Computed values

hybrid DFT (HSE06) predicts that W on the Sc site in ordered Sc0.125Al0.875N in No. 8 (ordered alloy) (remark: spin-orbit coupling matters here, and is left out; less sure for a partly filled d or f shell; a charge may not be stable; the host's gap may be too narrow) has an acceptor ionization energy (0/−1) of 4.95 eV, a (0/−1) defect level below the bottom of the conduction band of 0.43 eV, a (−1/−2) defect level above the top of the valence band of 5.00 eV and a (−1/−2) defect level below the bottom of the conduction band of 0.38 eV.
r2SCAN+rVV10 gives free-standing 2H-MoS2 monolayer with Bi at the Mo site (remark: such values missed their lab check) a (−1/−2) defect level above the top of the valence band of 2.27 eV, a (−1/−2) defect level below the bottom of the conduction band of -0.50 eV and an absolute (-1/-2) transition level (vacuum level = 0) of -3.89 eV.
hybrid DFT (HSE06) gives S on the O site in bixbyite In2O3 (remark: the host's gap may be too narrow) a (+4/+2) defect level above the top of the valence band of 1.15 eV, a (+4/+2) defect level below the bottom of the conduction band of 1.45 eV, a (+2/0) defect level above the top of the valence band of 1.54 eV and a (+2/0) defect level below the bottom of the conduction band of 1.06 eV.
G₀W₀@r2SCAN + r2SCAN relaxation energies predicts that Pd on Al's site in zinc-blende AlAs in F-43m (remark: less sure for a partly filled d or f shell; not converged with the cell's size; not checked against measurements) has a (+1/0) defect level above the top of the valence band of 0.65 eV.
hybrid DFT (HSE06) predicts that an interstitial W atom in GaSb (remark: an unsure finite-size correction; a lower state may be missing; spin-orbit coupling matters here, and is left out; less sure for a partly filled d or f shell; a charge may not be stable; this method missed its lab check) has a (+2/+1) defect level above the top of the valence band of 0.10 eV and a (+2/+1) defect level below the bottom of the conduction band of 0.78 eV.
r2SCAN with HSE06 band edges + a polaron self-interaction correction predicts that As on the S site in zinc-blende CdS (remark: may be too deep; this method missed its lab check) has an acceptor ionization energy (0/−1) of 1.15 eV and a (0/−1) defect level below the bottom of the conduction band of 0.96 eV. When CdS (P63mc) is measured, the defect level above the valence band is 750 meV (for As, acceptor) and the defect level above the valence band is 1000 meV (for As, acceptor, anion site).
DFT (r2SCAN) predicts that a vacant O site in MgO (most stable geometry for each charge state) (remark: not checked against measurements) has a (+1/0) defect level above the top of the valence band of 3.10 eV, a rate of change with pressure of ET − EV for the (+1/0) level of -3 meV/GPa and a d[EC − ε(+1/0)]/dP of 64 meV/GPa.
HISS predicts that Be on C's site in C in Fd-3m (net spin 1 μB at charge -1 and 0 μB at charge -2) (remark: this method missed its lab check) has a (−1/−2) defect level above the top of the valence band of 2.57 eV and a (−1/−2) defect level below the bottom of the conduction band of 3.45 eV.
DD-RSH-CAM gives Na on the In site in ZnInGaO4 in No. 160 (remark: the host's gap may be too wide) an acceptor ionization energy (0/−1) of 1.62 eV, a (0/−1) defect level below the bottom of the conduction band of 2.84 eV, a (−1/−2) defect level above the top of the valence band of 2.34 eV and a (−1/−2) defect level below the bottom of the conduction band of 2.12 eV.
r2SCAN with HSE06 band edges predicts that an interstitial Ar atom in ordered In0.125Al0.875N in No. 8 (ordered alloy) (remark: the carriers may be the host's own; a lower state may be missing; the host's gap may be too narrow) has a (+1/0) defect level above the top of the valence band of 2.23 eV and a donor ionization energy (+1/0) of 2.30 eV.
G₀W₀@r2SCAN + r2SCAN relaxation energies gives an interstitial Pt atom in α-Si3N4 (remark: a lower state may be missing; spin-orbit coupling matters here, and is left out; less sure for a partly filled d or f shell; the host's gap may be too narrow; not converged with the cell's size; not checked against measurements) a (+1/0) defect level above the top of the valence band of 2.47 eV.
DFT (r2SCAN) predicts that F on the O site neighboring F on the O site in quartz (SiO2) in No. 154 (most stable geometry for each charge state) (remark: the pair may not be bound; its two charges lie on unlike sites or axes; not checked against measurements) has a (+2/0) defect level above the top of the valence band of 2.55 eV, a rate of change with pressure of ET − EV for the (+2/0) level of 62 meV/GPa and a d[EC − ε(+2/0)]/dP of 31 meV/GPa.